[HSE06 on r2SCAN+rVV10 geometries] wurtzite-structure AlN containing 4.17 at.% calcium and 2.08 at.% tantalum relative to total cations, unstressed, one Al45Ca2TaN48 SQS, +P to −P along the lowest unconstrained path located, 48 f.u. switched (remark: not checked against measurements): polarisation switching barrier = 82.1 meV per formula unit
[transition-state theory on rev-vdW-DF2//r2SCAN+rVV10 (no better than guessing on published processes)] clean Ru(0001) surface versus an a-HfO2 surface with 6.7 OH groups per nm², initial uptake of dichlorobis(cyclopentadienyl)hafnium after the inhibitor bis(dimethylamino)dimethylsilane (100 Pa; a layer with a one-molecule gap in each cell wherever it stays), precursor gas at 10 Pa (remark: this method missed its lab check on sticking probabilities; first steps on ideal surfaces, not a film's selectivity; one patch of a glass that a learned potential made; the limits are for a further step that takes 1 s or no time; this approach missed its lab check on selectivity; uptake on HfO2 is rough; uptake on Ru(0001) is rough): log10 uptake-rate ratio, Ru(0001) over HfO2, at 150 °C (lower bound) = -1.5, log10 uptake-rate ratio, Ru(0001) over HfO2, at 250 °C (lower bound) = -3.9, log10 uptake-rate ratio, Ru(0001) over HfO2, at 350 °C (lower bound) = -5.5, upper limit of log10 of the uptake rate on Ru(0001) over that on HfO2 at 150 °C = 6.3, upper limit of log10 of the uptake rate on Ru(0001) over that on HfO2 at 250 °C = 4.8, upper limit of log10 of the uptake rate on Ru(0001) over that on HfO2 at 350 °C = 3.7
[harmonic transition-state theory on rev-vdW-DF2] reaction Ir(EtCp)(cod)* → Ir(cod)* + (EtCp)* on Si-terminated IrSi(011) (axes b < a < c), cod: 1,5-cyclooctadiene (remark: this method missed its lab check on barriers; the barrier may be far too high, as the path may not begin at the reactant's lowest pose; DFT didn't follow the whole path): decadic logarithm of the forward rate coefficient in s⁻¹ at 200 °C = 1.2, decadic logarithm of the forward rate coefficient in s⁻¹ at 300 °C = 3.1, decadic logarithm of the forward rate coefficient in s⁻¹ at 400 °C = 4.5, common logarithm of the rate constant of the back reaction in s⁻¹ per site, at 300 °C and unit coverages = -15.6, log10 of the reaction probability per gas-surface collision at 300 °C = -4.0
[transition-state theory on r2SCAN+rVV10] bare Ru(0001), reaction [S]* + HfCp(NMe2)3 → NMe2* + [S]Hf(C5H5)(NMe2)2* (HfCp(NMe2)3 = (cyclopentadienyl)tris(dimethylamido)hafnium) at a full inhibitor layer of benzenethiol (bound by PhSH → C6H5* + S* + ½ H2; 1.9 per nm²), 1.57 nm² cell, gas at 10 Pa (remark: not checked against measurements; from a constrained structure, not a true saddle; the product can fall back, so it assumes a further step that takes 1 s; with estimated vibrations): log₁₀ of the net reaction rate per surface site (s⁻¹) at 150 °C, side reactions ignored = -18.0, log₁₀ of the net reaction rate per surface site (s⁻¹) at 250 °C, side reactions ignored = -18.3, log₁₀ of the net reaction rate per surface site (s⁻¹) at 350 °C, side reactions ignored = -18.6
[optB88-vdW//rev-vdW-DF2] reaction Mo(s) + H2O2(g) → MoO2(s) + H2(g) (remark: not checked against measurements): ΔEel for the reaction = -5.19 eV, ΔG_rxn (200 °C, each gas at 1 bar) = -5.03 eV, ΔG_rxn (300 °C, each gas at 1 bar) = -4.96 eV, ΔG_rxn (400 °C, each gas at 1 bar) = -4.90 eV
[HSE06 on r2SCAN+rVV10 geometries] freestanding (101)-oriented Hf0.5Zr0.5O2 thin film 8 cation layers thick, cut from the ferroelectric orthorhombic Pca2_1 phase, polar axis c, Hf and Zr in alternate planes, at -3% biaxial strain, with 1 × (OH⁻ added on the positive face and H⁺ added on the negative face) per 35 Å² cell (remark: not checked against measurements; sensitive to the arrangement of H; the k-mesh can miss a band edge): electron affinity of the P+ face measured from the bulk EC = 1.37 eV, electron affinity χ of the negatively poled surface, referenced to the bulk conduction band minimum = 1.30 eV
[r2SCAN] InAs (F-43m) with Si on 3.7% of the As sites (6.6×10²⁰ cm⁻³), periodic array of neutral dopants, at the undoped r2SCAN+rVV10 lattice, no spin-orbit coupling (remark: not checked against measurements): Fermi level position below the VBM in a rigid-band model of the undoped host with the same number of holes = 0.203 eV, rigid-band density of states at the Fermi level of the undoped host at the same hole concentration = 5e+21 per eV per cm³
[transition-state theory on optB88-vdW//r2SCAN+rVV10] non-crystalline HfO2 with 6.7 surface OH groups per square nanometer, (cyclopentadienyl)tris(dimethylamido)hafnium adsorbed on a full inhibitor layer of butanethiol (bound by BuSH + OH* → C4H9S* + H2O; 3.3 per nm²), less one molecule per cell,, 1.19 nm² periodic slab, gas held at 10 Pa (remark: not checked against measurements; one patch of a glass that a learned potential made; with estimated vibrations): log10(θ) at adsorption-desorption equilibrium for the intact molecule, 250 °C, reactions ignored = -5.7
[r2SCAN+rVV10] non-crystalline SiO2 with 4.1 surface OH groups per square nanometer, reaction [C2H3O2]* + Hf(NMe2)4 → NMe2* + [C2H3O2]Hf(NMe2)3 (Hf(NMe2)4 = tetrakis(dimethylamido)hafnium) at a full inhibitor layer of acetic acid (bound by AcOH + OH* → C2H3O2* + H2O; 3.4 per nm²), less one molecule per cell,, in-plane cell area 1.45 nm² (remark: an unconfirmed saddle; one patch of a glass that a learned potential made; the slab has a lower form): Bader net atomic charge of the reacting Si at the saddle point = 3.27 e, Bader net atomic charge of the reacting O at the saddle point = -1.32 e, Bader net atomic charge of the reacting Hf at the saddle point = 2.49 e, Bader net atomic charge of the reacting N at the saddle point = -1.51 e
[transition-state theory on ωB97M-V//r2SCAN+rVV10] Si(100)-(2×1), with one H on each dimer atom, etch step (*Si)SiF3 + HF(g) + NH3(g) → *SiH + NH3(g) + SiF4(g) (HF breaking the last Si-Si back bond, with NH3 as the proton's relay; once the site has reacted with 2 HF), 1.18 nm² cell (remark: r2SCAN+rVV10 missed its lab check on barriers; a higher saddle may lie on the way): log10 of the first-order rate constant in s⁻¹ for barrier crossing from an intermediate at 25 °C = 2.6, log10 of the first-order rate constant in s⁻¹ for barrier crossing from an intermediate at 250 °C = 7.2, log10 of the first-order rate constant in s⁻¹ for barrier crossing from an intermediate at 600 °C = 9.7
[r2SCAN+rVV10] amorphous InGaZnO4 with no terminating surface groups, reaction H2 → H* + H* (dissociative adsorption), A_cell = 1.16 nm² (remark: one patch of a glass that a learned potential made): highest occupied orbital energy E_HOMO of the unreacted slab (vacuum level at zero) = -7.25 eV, vacuum-aligned lowest empty level of the slab before the surface reaction = -5.33 eV, change in the supercell dipole moment along the outward surface normal from the pre-reaction surface to the TS = 0.12 e Å
[r2SCAN] SnSc3B [Pm-3m], r2SCAN-relaxed structure: average Fermi velocity = 2.87 ×10⁵ m/s
[r2SCAN+rVV10 on rev-vdW-DF2 geometries] bare Cu2O(111), ordered monolayer of the carboxylic acid C12H24O2 (R-COOH → RCOO* + H*, R = undecyl, H* on a surface anion), 3.23 molecules per nm², 1 per cell (remark: this kind of calculation missed its lab check; such changes were mostly too negative; a non-stoichiometric surface may be more stable; protons moved, so the layer isn't quite the equation's product; includes a rearrangement of the surface): work function shift relative to the uncoated surface, from the vacuum potential step in the absence of band bending = -1.41 eV
[PBE0-D3(BJ)/SMD//B3LYP-D4 with no outer waters] [SiO2(OH)2]²⁻ + H4SiO4 ⇌ [SiO(H2SiO4)(OH)2]²⁻ + H2O in water, ligand, in any protonation state: silicate (remark: not checked against measurements, and ωB97M-V/SMD's mean absolute error on binding constants is 8.1 log units): log_10 K (25 °C) = 10.6
[LAK on r2SCAN geometries] amorphous mixed oxide of indium, gallium and zinc in the atomic proportions 1:1:2, H atom (neighbours Ga at 1.63 Å (which has 3 O), Zn at 1.90 Å (3 O); nearest O at 2.79 and 2.88 Å; H at 2.27 Å) at an O vacancy holding two H (charge +1; as two H on metals; the missing O was bonded to 1 Ga and 2 Zn; nearest metals Ga at 1.9 Å, Zn at 2.0 Å, Zn at 2.2 Å, Zn at 3.2 Å and Ga at 3.3 Å) (remark: a learned potential made the glass; the structure isn't a minimum in HSE06; this form is never the stable one in HSE06): s contribution to the local spin moment in the PAW sphere = 0.019 electrons
[HSE06 on r2SCAN geometries] amorphous-phase Ga2O3, Ga atom (bonded to 4 O; 2.46 Å from the defect) at an O vacancy (charge 0; the missing O was bonded to 3 Ga; nearest metals Ga at 1.2 Å, Ga at 1.9 Å, Ga at 2.5 Å, Ga at 3.3 Å and Ga at 3.4 Å) (remark: such values missed their lab check; a learned potential made the glass; includes a lasting rearrangement of the glass): NQCC C_Q for Ga-71 = -16.2 MHz